DFT results

| Formula | Symmetry | Case | Method | Remark | Calculated energy band gap [eV] | lab value |
|---|---|---|---|---|---|---|
| Pb3WO6 | C2/m | - | HSE06 | - | 2.68 | - |
| CoB | Pnma, orthorhombic | +1.6% (001) biaxial strain, out-of-plane dimension fixed | HLE17 | - | 0.00 | unstrained CoB (Pnma): band gap 0 eV (a metal, no gap) |
| LiAuF2 | R-3m, rhombohedral | - | TASK | - | 1.96 | - |
| SnBi2Se2Te2 | R3m | +0.8% biaxial strain in the (0001) plane | B3LYP+SOC | doubtful: the k-points may have missed a band edge, or a crossing of bands | 0.29 | - |
| AlBP2 | P-4m2, tetragonal | (001) biaxial strain, ε = +0.5% | B3LYP | - | 2.16 | - |
| MgZnGeSe4 | I-4, tetragonal | - | HSE06 | - | 2.89 | - |
| YAuInAl4 | P4/mmm, tetragonal | lattice fixed to that of YRhInAl4 | MS-B86bl | - | 0.00 | - |
| ScHfRuCu | F-43m, cubic | - | PBEsol | - | 0.00 | - |
| PtPbS2Se | C2/m | on the lattice of PtGeS2Se | HSE06 | doubtful: a control may not isolate what it is meant to, or may not be quite as described | 0.39 | - |
| Ba2HfS2Se2 | I4/mmm, tetragonal | +2.4% (001) biaxial strain, out-of-plane dimension fixed | DD-r²SCANH | - | 1.87 | - |
| CaCO3 | Imm2, orthorhombic | - | HSE06 | - | 6.60 | - |
| Na3BiS4 | I-42m | on the lattice of Ag3BiS4 | rev-vdW-DF2 | - | 1.26 | - |